First-principles data

1. interstitial H near the interface of SiO2 on Si0.75Ge0.25(001) strained to Si, 3.9 Å into the Si0.75Ge0.25 from interface 2, bonded to 2 Si at charge +1, bonded to 1 Si at charge -1: r²SCAN (remark: one site in one model; the same calculation in HSE06 missed its lab check) U_eff = E(q+1) + E(q−1) − 2E(q) at q = 0 -0.06 eV
2. gas-phase dissociation SnCl(NMe2)2⁻ → SnCl(NMe2)⁻ + NMe2: ωB97M-V//ωB97X-D3(BJ) (remark: not checked against measurements) D(0 K) 2.55 eV
3. amorphous H12Si108 (a-Si:H, 10 at.% H), one CH4 molecule: rev-vdW-DF2 on r²SCAN+rVV10 geometries (remark: not checked against measurements; a learned potential made the glass; in some cells a lower path may be missing, or what the saddle joins is unconfirmed, or the barrier is only a lower bound for its path, or one of the path's saddles is unconfirmed, so the barrier may be too low) median of ETS − E_gas for permeation over 5 cells (TS: highest point of the easiest path through the glass, gas: free-gas reference state) 4.56 eV, median Ea for diffusion (highest transition state on the easiest route through the glass vs. the most stable site, n = 5 cells) 4.88 eV
4. monoclinic HfO2 (P21/c), Fe migration by the interstitial mechanism, path: the lowest for long-range travel within one plane, charge 0: HSE (remark: not checked against measurements) migration energy barrier 2.49 eV, volume of migration, defined as +∂Em/∂p 7.3 Å3
5. rhombohedral LiNbO3 (R3c), Ge_Li: r²SCAN distance between Ge and its nearest neighbor O in the +3 charge state 1.88 Å, displacement of Ge from the lattice site in charge state +3 0.13 Å
6. short-circuited thin-film capacitor of (001)-oriented P4mm PbZr0.5Ti0.5O3 contacted by the NbO2 planes of two SrNbO3(001) electrodes, 17 cation planes thick, ending in PbO, ordered alloy, cubic perovskite SrNbO3 strained to fit the film, abrupt single-domain model: TASK on r²SCAN+rVV10 geometries (remark: not checked against measurements; sensitive to spin; carriers spilled into the film in r2SCAN+rVV10, so barriers and fields reflect a pinned band edge, not the interface) Ez in the film (+z along the out-of-plane polarization) -1.8 MV/cm
7. beta-Si3N4 (P63/m), interstitial Fe, charge +1, spin 3/2, about S6 symmetry, nucleus: Fe with 6 N at 2.44 Å, part of the defect and with the most spin: HSE (remark: transition-metal guests' couplings missed their lab check; the orbital term is left out, and may be large) ⁵⁷Fe principal HFCC (least of the three by magnitude) -16.9 MHz, ⁵⁷Fe hyperfine coupling constant A2 (principal values A1, A2, A3 in order of magnitude) -16.9 MHz, ⁵⁷Fe HFC tensor eigenvalue of greatest magnitude -18.0 MHz, core spin-polarisation part of the isotropic HFCC a_iso of ⁵⁷Fe -31.2 MHz
8. a vacancy of Se in free-standing monolayer GaSe: r²SCAN+rVV10 + SOC (remark: such values missed their lab check) (0/−) thermodynamic transition level above the valence band edge 1.92 eV, (0/−) thermodynamic transition level below the conduction band edge 0.65 eV, vacuum-aligned ε(0/-1) -4.14 eV, (−/2−) thermodynamic transition level above the valence band edge 2.65 eV, (−/2−) thermodynamic transition level below the conduction band edge -0.08 eV, vacuum-aligned ε(-1/-2) -3.41 eV
9. amorphous indium-zinc oxide (1:5 In:Zn), Zn atom (bonded to 3 O and 1 H; to 4 O without the defect; 1.66 Å from the defect) at interstitial H (charge -1; as H on metal; nearest metals Zn at 1.6 Å, Zn at 1.7 Å, Zn at 2.7 Å, Zn at 2.7 Å and Zn at 2.8 Å): r²SCAN (remark: not checked against measurements; a learned potential made the glass; usually not the lowest form at this charge; without the cell's charged background, about 0.2 eV higher per unit of positive charge; with the core hole its sign may differ) initial-state ΔBE(Zn 1s) vs. the Zn mean in the defect-free film 0.61 eV, change in the atom's initial-state Zn 1s binding energy on introducing the defect 0.06 eV
10. elementary step CH3CCCCH3* + * → CH3CCCCH2* + H* on Mo(110): rev-vdW-DF2 (remark: this method missed its lab check) activation energy from the adsorbed reactant 0.60 eV
11. CH3C(CH2)NCCHN* on Al/Co-terminated CoAl(110): r²SCAN+rVV10//rev-vdW-DF2 (remark: the same calculation in rev-vdW-DF2 missed its lab check; the slab's lower magnetic state isn't used) E_f [CH4(g)/NH3(g)/H2(g) reference] 5.65 eV
12. a-Ga2O3, Ga atom (bonded to 5 O; 3.51 Å from the defect) at interstitial H (charge -1; as H on metal; nearest metals Ga at 1.6 Å, Ga at 2.1 Å, Ga at 2.8 Å, Ga at 2.8 Å and Ga at 3.5 Å): r²SCAN (remark: such values missed their lab check; a learned potential made the glass; usually not the lowest form at this charge) nuclear quadrupole coupling constant C_Q of ⁷¹Ga 7.0 MHz, EFG asymmetry parameter η 0.59